Computed values

| Compound | Space group | Functional | Remark | net magnetization [μ_B/atom] |
|---|---|---|---|---|
| InTi4N5 | C2/m | DFT-r2SCAN | - | 0.00 |
| orthorhombic Al2 Hf1 Nd1 | Pbcm | DFT-r2SCAN | 4f moments left out; the magnetic order is undecided | 0.07 |
| triclinic B2 O5 V2 | P-1 | r2SCAN+U | - | 0.00 |
| Mn2Co4Ga | Immm | DFT-r2SCAN | - | 1.61 |
| tetragonal C1 La1 Mn1 | P4/nmm | r2SCAN+rVV10 | the magnetic order is undecided | 0.58 |
| trigonal Bi2 O6 Pt1 | P312 | r2SCAN+rVV10 | - | 0.00 |
| monoclinic Fe1 Hf2 N5 Zr1 | C2/m | DFT-r2SCAN | - | 0.00 |
| monoclinic N15 O3 W10 | Cm | DFT-HSE06 | - | 0.00 |